DFT results

[LDA] Co9Fe (Amm2), at 6 gigapascals: density of states within about 0.2 eV of the Fermi level = 1.108 states/eV per atom, spin polarisation near the Fermi level = -35.39 %, largest spin moment on one atom = 2.134 μB
[WC] Cd3BN3 (P4/mmm), +2% axial strain in the [100] direction: density of states within about 0.2 eV of the Fermi level = 0.086 states/eV per atom, energy relative to the unstrained cell = 2.430 meV/atom, uniaxial stress, positive in tension = 3.004 GPa
[r2SCAN] Pt3TiSi4 (Pm), biaxially strained by -0.75% in the (001) plane (remark: doubtful: the average over energy may be far from the value at the Fermi level itself, and can even change the other way): density of states within about 0.2 eV of the Fermi level = 0.501 states/eV per atom
[SCAN] MnFeSb (P-62m): density of states within about 0.2 eV of the Fermi level = 0.675 states/eV per atom, spin polarisation near the Fermi level = -17.36 %, largest spin moment on one atom = 3.680 μB
[rev-vdW-DF2] GaAg2 (P-62m): density of states within about 0.2 eV of the Fermi level = 0.294 states/eV per atom
[vdW-DF-C09] FePt2Ni (P4/mmm): density of states within about 0.2 eV of the Fermi level = 0.850 states/eV per atom, mean Fermi velocity = 3.478 10⁵ m/s, spin polarisation near the Fermi level = -54.18 %, largest spin moment on one atom = 3.218 μB
[r2SCAN+SOC] AgPtMo3W3 (Pmmm): density of states within about 0.2 eV of the Fermi level = 0.636 states/eV per atom
[PBEsol] AlZnCuMn (P4mm), at 8 gigapascals: density of states within about 0.2 eV of the Fermi level = 0.429 states/eV per atom, mean Fermi velocity = 4.327 10⁵ m/s, spin polarisation near the Fermi level = -27.52 %, largest spin moment on one atom = 2.252 μB
[optB86b-vdW] Nb2TaTiN4 (P4/mmm), at 3 gigapascals: density of states within about 0.2 eV of the Fermi level = 0.471 states/eV per atom
[WC] Pt3IrSi4 (Pm): density of states within about 0.2 eV of the Fermi level = 0.246 states/eV per atom
[PBE] Mg2Pt (Fm-3m): density of states within about 0.2 eV of the Fermi level = 0.294 states/eV per atom, shear modulus (Hill average) = 25.40 GPa, Young's modulus (Hill average) = 67.87 GPa, elastic constant C11 = 109.2 GPa, elastic constant C12 = 48.99 GPa, elastic constant C44 = 22.66 GPa
[r2SCAN+rVV10] Ta2AsP (Imm2): density of states within about 0.2 eV of the Fermi level = 0.128 states/eV per atom
[WC] Ta2HfC2Si (P-3m1): density of states within about 0.2 eV of the Fermi level = 0.601 states/eV per atom
[SCAN] TiTaCAl (R3m), on the lattice of TiTaCSi: density of states within about 0.2 eV of the Fermi level = 0.339 states/eV per atom, mean Fermi velocity = 4.005 10⁵ m/s
[PBE] AgCaGe (P-62m): density of states within about 0.2 eV of the Fermi level = 0.547 states/eV per atom
[PBEsol] Nb3Ta2C2N3 (Amm2): density of states within about 0.2 eV of the Fermi level = 0.486 states/eV per atom
[r2SCAN] A15 V3Si, biaxially strained by +0.5% in the (001) plane (remark: doubtful: the average over energy may be far from the value at the Fermi level itself, and can even change the other way): density of states within about 0.2 eV of the Fermi level = 1.367 states/eV per atom
[PBEsol] Li2I3 (R-3c): density of states within about 0.2 eV of the Fermi level = 0.977 states/eV per atom
[PBEsol] RuAl2 (Fm-3m): density of states within about 0.2 eV of the Fermi level = 0.417 states/eV per atom, mean Fermi velocity = 7.586 10⁵ m/s, shear modulus (Hill average) = 43.16 GPa, Young's modulus (Hill average) = 117.0 GPa, elastic constant C11 = 193.6 GPa, elastic constant C12 = 105.8 GPa
[r2SCAN+rVV10] AuSbSn2 (P-3m1): density of states within about 0.2 eV of the Fermi level = 0.445 states/eV per atom
[PBEsol] NaGa4 (I4/mmm), +0.5% uniaxial strain along [001]: density of states within about 0.2 eV of the Fermi level = 0.207 states/eV per atom, energy relative to the unstrained cell = 0.203 meV/atom, uniaxial stress, positive in tension = 0.553 GPa
[MS2] WHfS2Se2, two-dimensional crystal: density of states within about 0.2 eV of the Fermi level = 0.566 states/eV per atom
[PBE] Sb (Im-3m): density of states within about 0.2 eV of the Fermi level = 0.593 states/eV per atom, mean Fermi velocity = 14.71 10⁵ m/s
[PBE] ZnCuSi (P-62m): density of states within about 0.2 eV of the Fermi level = 0.396 states/eV per atom
[PBEsol] AlScP2 (P4/mmm): density of states within about 0.2 eV of the Fermi level = 0.178 states/eV per atom, mean Fermi velocity = 6.046 10⁵ m/s, shear modulus (Hill average) = 56.94 GPa, Young's modulus (Hill average) = 143.8 GPa, elastic constant C11 = 193.1 GPa, elastic constant C12 = 73.44 GPa
[PBEsol] Cu4O2SeS (P2), biaxially strained by -2.25% in the (001) plane, cell otherwise fixed: density of states within about 0.2 eV of the Fermi level = 0.418 states/eV per atom, energy relative to the unstrained cell = 10.61 meV/atom
[r2SCAN] NbWS4 (P-6m2), fixed WReS4 cell: density of states within about 0.2 eV of the Fermi level = 0.386 states/eV per atom
[r2SCAN] Sn2TiZr (Pmn2_1), biaxially strained by -1.5% in the (010) plane (remark: doubtful): density of states within about 0.2 eV of the Fermi level = 0.365 states/eV per atom
[r2SCAN] hexagonal Ni2Si, at 15 gigapascals: density of states within about 0.2 eV of the Fermi level = 0.500 states/eV per atom
[LDA] Sn4Ni3Pd (Pm), biaxially strained by +3% in the (100) plane: density of states within about 0.2 eV of the Fermi level = 0.341 states/eV per atom, mean in-plane stress, positive in tension = 1.580 GPa
[PBE] Hf4C3N (R-3m), biaxially strained by -2.4% in the (11-20) plane: density of states within about 0.2 eV of the Fermi level = 0.139 states/eV per atom
[PW91] PdCoFe4 (Pm): density of states within about 0.2 eV of the Fermi level = 0.858 states/eV per atom, spin polarisation near the Fermi level = -32.12 %, largest spin moment on one atom = 2.673 μB